Compound & Space group & Case & Method & Result \\
\hline
Si2CGe & P63mc & (11-20) surface, 6.9 Å film & PET-OMat-S (machine-learned potential) & E_surf 0.35 J/m² \\
In1 Nb1 S6 Tl4 & Cm, #8 & P incorporated on the S sublattice (P_{S}) (site 1 of 6), P doping level: 16.7% & rev-vdW-DF2 & unit cell dimension a 21.39 Å; b-axis length 3.981 Å; c 7.350 Å; mean nearest-neighbor distance dNN of the dopant site 2.406 Å; per-atom volume change ΔV/V0 -0.889 % \\